DFT results

scalar-relativistic r2SCAN predicts that a pair of neutral Sc and Ti atoms in vacuum (lowest state identified, spin-unrestricted SCF) has a ⟨S²⟩ at 1.1 Å of 3.76, a ⟨S²⟩ at 1.2 Å of 3.76, a ⟨S²⟩ at 1.3 Å of 0.76, a ⟨S²⟩ at 1.4 Å of 0.77, a ⟨S²⟩ at 1.5 Å of 0.77 and a ⟨S²⟩ at 1.6 Å of 0.77.